Formula  Symmetry  System  Functional  Remark  Defect formation energy [eV]
Hg2SiTe4  I-42m  neutral V_Hg, 35-atom cell, from the pure elements  vdW-DF2  doubtful: it includes the strain energy of another functional's geometry  0.09
NiGa2Al  P21/m  neutral Al_Ni, 24-atom cell, from the pure elements  r²SCAN  doubtful: it includes the strain energy of another functional's geometry  2.44
MgLa2Zn3In4  P-4m2  neutral In vacancy (site 1 of 3), 30-atom cell, from the pure elements  r²SCAN+D3(BJ)-ATM  -  1.68
K3Cu3As2  R-3m  neutral V_Cu, 32-atom cell, from the pure elements  r²SCAN  -  0.84
Ca2SnGeSe4  P2/m  neutral Li_i, 32-atom cell, from the pure elements  BEEF-vdW  doubtful: it includes the strain energy of another functional's geometry  0.40
HfIr6Si4  P-6m2  neutral V_Ir (11-fold site), 33-atom cell, from the pure elements  r²SCAN  -  1.27
CuGaAl  P4/nmm  neutral V_Ga, 24-atom cell, from the pure elements  GGA-PBEsol  -  1.69
In5P2As2Sb  Cm  neutral Sb_In (next to 3 P and 1 Sb), 30-atom cell, from the pure elements  LDA  doubtful: it includes the strain energy of another functional's geometry  1.67
SnZrNb2S8  P2/m  neutral Nb_i, 24-atom cell, from the pure elements  HSE06+D3(BJ)  doubtful: it includes the strain energy of another functional's geometry  -1.77
CdAl2SnO6  P-3m1  neutral O vacancy (next to 3 Al), 30-atom cell, from the pure elements  SevenNet-l3i5+D3(BJ) (machine-learned potential)  -  5.95
Sr2Au3Zn4Al  P-4m2  neutral V_Sr, 30-atom cell, from the pure elements  r²SCAN+SOC  doubtful: it includes the strain energy of another functional's geometry  3.08
Zr3Cr2N5  C2/m  neutral V_Zr (site 2 of 2), 30-atom cell, from the pure elements  r²SCAN  -  2.18
MgZrNb2O8  P2  neutral Nb vacancy (site 2 of 2), 48-atom cell, from the pure elements  r²SCAN  -  18.12
Li2BaMnV2O8  P-3  neutral vanadium on the Li site, 42-atom cell, from the pure elements  HSE06  -  1.88
Hf5Cu3  P4/mmm  neutral V_Hf (site 3 of 3), 32-atom cell, Hf-rich  r²SCAN  -  3.56
TaMo4Si3  C2/c  neutral V_Ta, 32-atom cell, from the pure elements  PET-OMat-S (machine-learned potential)  -  1.55